Computed values

We ran HSE06 hybrid DFT on K2NiF4-type Ca2GeO4 (space group I4/mmm) (+0.75% biaxial strain in the (100) plane) and found that its calculated bandgap energy is 4.99 eV.
When Ca₂Al₃GaTe₈ (space group C2) is calculated with HSE06 hybrid DFT, the calculated bandgap energy is 2.79 eV.
When CIN (space group Pmmn) is calculated with HSE06+D3, the calculated bandgap energy is 5.45 eV.
We ran HSE06 hybrid DFT on ZrNi2Si2 (space group I4/mmm) (+1% biaxial strain in the (001) plane) and found that its calculated bandgap energy is 0.00 eV.
When La₂SnN₂Se₂ (space group I4/mmm) is calculated with MGGAC, the calculated bandgap energy is 1.35 eV.
When ZrV2S4 (space group Cm) (on the lattice of ZrV2Se4) is calculated with r2SCAN meta-GGA, the calculated bandgap energy is 0.26 eV.
We ran HSE06+D3(BJ) on C₅H₄N₂O₃Te₂ (space group P1̄) and found that its calculated bandgap energy is 2.69 eV.
We ran sX-LDA on B1 AlP and found that its calculated bandgap energy is 0.00 eV. In the lab, AlP (phase not stated) shows a band gap of 2.45 eV (approximate).
When RbKCu₄Cl₄I₂ (space group Pm) is calculated with r²SCAN0, the calculated bandgap energy is 4.42 eV.
When Ba₂UP₂O₁₀ (space group C2/m) is calculated with HSE06 hybrid DFT, the calculated bandgap energy is 4.37 eV.
When BiV₂F₉ (space group P321) is calculated with HSE06 hybrid DFT, the calculated bandgap energy is 3.19 eV.
We ran HSEsol on Ti₃S₂SeTe₃ (space group R3) (cell parameters taken from Hf₃S₂SeTe₃) and found that its calculated bandgap energy is 0.37 eV.
When C₁₆H₈Br₈GaS₄Se₈ (space group C2/c) (+0.5% uniaxial strain parallel to [001]) is calculated with DFT-LDA, the calculated bandgap energy is 0.00 eV.
We ran HSE06 hybrid DFT on Si₂CN₄ (space group Aea2) (-1% uniaxial strain parallel to [010]) and found that its calculated bandgap energy is 5.76 eV.
We ran HSE06 hybrid DFT on Sr4SbAsBr2 (space group I-4m2) and found that its calculated bandgap energy is 1.75 eV.
When MoNi₇ (space group P6̄m2) ((0001) in-plane biaxial strain of +0.5%) is calculated with r2SCAN meta-GGA, the calculated bandgap energy is 0.00 eV.
When AgBC₄N₄ (space group P4̄3m) is calculated with B1WC, the calculated bandgap energy is 5.81 eV.
When Cd3SeTe2 (space group I-4m2) is calculated with HSE06 hybrid DFT, the calculated bandgap energy is 1.44 eV.
When C₂₀H₁₂I₂N₄O₄ (space group Cc) is calculated with HSE06+D3(BJ) (remark: doubtful: the cell isn't fully relaxed), the calculated bandgap energy is 2.13 eV.
When double perovskite NaLa₂TaO₆ is calculated with GGA-PBEsol, the calculated bandgap energy is 4.07 eV.
When TiMoReS₆ (space group Cm) is calculated with r²SCAN+D3(BJ), the calculated bandgap energy is 0.00 eV.
We ran HSE12s on Co₉AuSn₂ (space group P3̄m1) and found that its calculated bandgap energy is 0.00 eV.
We ran HSEsol on NaLaSi₂O₆ (space group P4/mmm) and found that its calculated bandgap energy is 4.93 eV.
We ran HSE06 hybrid DFT on YAgSTe (space group R3̄m) and found that its calculated bandgap energy is 2.25 eV.